Calculated properties

CsK2LaCl6 in R3, rhombohedral was studied in r2SCAN+rVV10, where its electron DOS mass m_de equals 40 m0, its effective density of states for electrons at T = 300 K equals 6.4e+21 per cm³, its CB1–CB2 separation equals 0.05 eV, its effective hole mass equals 20 m0, its m*_DOS,h equals 21 m0 and its hole effective density of states (Nv) at 300 K equals 2.4e+21 per cm³.
Within r2SCAN meta-GGA, Y2CSe in P63/mmc, hexagonal is found to have an electron DOS mass m_de of 0.88 m0, an effective density of states for electrons at T = 300 K of 2.1e+19 per cm³, a CB1–CB2 separation of 0.38 eV, an effective hole mass of 0.43 m0, a m*_DOS,h of 0.65 m0 and a hole effective density of states (Nv) at 300 K of 1.3e+19 per cm³.
K2Pb(SeO4)2 in R-3m was studied in r2SCAN meta-GGA, where its electron DOS mass m_de equals 0.72 m0, its effective density of states for electrons at T = 300 K equals 1.5e+19 per cm³, its CB1–CB2 separation equals 0.69 eV, its effective hole mass equals 2.9 m0, its m*_DOS,h equals 9.0 m0 and its hole effective density of states (Nv) at 300 K equals 6.8e+20 per cm³.
In4SnSe7 in Pc, monoclinic was studied in r2SCAN+rVV10, where its electron DOS mass m_de equals 0.34 m0, its effective density of states for electrons at T = 300 K equals 5e+18 per cm³, its CB1–CB2 separation equals 0.39 eV, its effective hole mass equals 2.7 m0, its m*_DOS,h equals 3.4 m0 and its hole effective density of states (Nv) at 300 K equals 1.6e+20 per cm³.
K2HoScS4 in P2/m was studied in r2SCAN meta-GGA, where its electron DOS mass m_de equals 1.3 m0, its effective density of states for electrons at T = 300 K equals 3.6e+19 per cm³, its CB1–CB2 separation equals 0.05 eV, its effective hole mass equals 0.82 m0, its m*_DOS,h equals 1.5 m0 and its hole effective density of states (Nv) at 300 K equals 4.5e+19 per cm³.
Within r2SCAN meta-GGA, AgCuHgF6 in P42nm, tetragonal is found to have an electron DOS mass m_de of 1.2 m0, an effective density of states for electrons at T = 300 K of 3.3e+19 per cm³, an energy separation to the next conduction band of the same spin of 0.00 eV, a spin splitting between the conduction band edges of 1.29 eV, an effective hole mass of 9.4 m0 and a m*_DOS,h of 14 m0.
Within r2SCAN meta-GGA, Ba3YRhO6 in R-3c is found to have an electron DOS mass m_de of 8.1 m0, an effective density of states for electrons at T = 300 K of 5.8e+20 per cm³, a CB1–CB2 separation of 0.00 eV, an effective hole mass of 7.1 m0, a m*_DOS,h of 9.1 m0 and a hole effective density of states (Nv) at 300 K of 6.9e+20 per cm³.
BaEuI2Br2 in P2/c, monoclinic was studied in r2SCAN+rVV10, where its electron DOS mass m_de equals 0.53 m0, its effective density of states for electrons at T = 300 K equals 9.6e+18 per cm³, its energy separation to the next conduction band of the same spin equals 0.02 eV, its spin splitting between the conduction band edges equals 0.10 eV, its m*_DOS,h equals 38 m0 and its hole effective density of states (Nv) at 300 K equals 5.8e+21 per cm³.
Na3Al2As3 in Cmcm, orthorhombic was studied in r2SCAN meta-GGA, where its electron DOS mass m_de equals 0.51 m0, its effective density of states for electrons at T = 300 K equals 9.2e+18 per cm³, its CB1–CB2 separation equals 0.09 eV, its effective hole mass equals 0.99 m0, its m*_DOS,h equals 1.1 m0 and its hole effective density of states (Nv) at 300 K equals 3e+19 per cm³.
Within r2SCAN+U, Co3NbO8 in P1, triclinic is found to have an electron DOS mass m_de of 6.9 m0, an effective density of states for electrons at T = 300 K of 4.5e+20 per cm³, an energy separation to the next conduction band of the same spin of 0.05 eV, a spin splitting between the conduction band edges of 0.03 eV, an effective hole mass of 6.0 m0 and a m*_DOS,h of 7.8 m0.
Within r2SCAN+rVV10, RbBeBr3 in C2/m, monoclinic is found to have an electron DOS mass m_de of 0.34 m0, an effective density of states for electrons at T = 300 K of 5e+18 per cm³, a CB1–CB2 separation of 0.46 eV, an effective hole mass of 3.4 m0, a m*_DOS,h of 7.6 m0 and a hole effective density of states (Nv) at 300 K of 5.3e+20 per cm³.
BaAg2SnTe3Se in P1 was studied in r2SCAN+rVV10, where its electron DOS mass m_de equals 0.35 m0, its effective density of states for electrons at T = 300 K equals 5.1e+18 per cm³, its CB1–CB2 separation equals 1.75 eV, its effective hole mass equals 0.46 m0, its m*_DOS,h equals 0.54 m0 and its hole effective density of states (Nv) at 300 K equals 9.9e+18 per cm³.